Hf4N3 (I4/mmm), (100) surface, 9.0 Å film / DFT (r2SCAN) / density of states within about 0.2 eV of the Fermi level 0.547 states/eV per atom
HfWO4 (Cmmm), (100) surface, 10.2 Å film / DFT (PBE) / density of states within about 0.2 eV of the Fermi level 0.461 states/eV per atom
AlNbRu<sub>2</sub> (No. 123), (110) surface plane, film thickness 4.4 Å / PW91 (remark: doubtful) / density of states within about 0.2 eV of the Fermi level 0.971 states/eV per atom
C<sub>4</sub>Ti<sub>2</sub>WZr (No. 166), (11-20) surface plane, film thickness 6.2 Å / r2SCAN+rVV10 / density of states within about 0.2 eV of the Fermi level 0.367 states/eV per atom
NbZr (No. 11), (001) surface plane, film thickness 17.0 Å / DFT (PBEsol) / density of states within about 0.2 eV of the Fermi level 1.353 states/eV per atom
C<sub>3</sub>Hf<sub>2</sub>Zr (No. 71), (001) surface plane, film thickness 14.6 Å / DFT (PBE) / density of states within about 0.2 eV of the Fermi level 0.297 states/eV per atom
L12 Ni<sub>3</sub>Pt (No. 221), (111) surface plane, film thickness 4.2 Å / DFT (PBEsol) / density of states within about 0.2 eV of the Fermi level 1.747 states/eV per atom / spin polarisation near the Fermi level -77.93 % / largest spin moment on one atom 0.753 μB
ordered Hf<sub>0.5</sub>Ti<sub>0.5</sub>Si<sub>2</sub> (No. 38), (010) surface plane, film thickness 7.2 Å / DFT (PBE) / density of states within about 0.2 eV of the Fermi level 0.701 states/eV per atom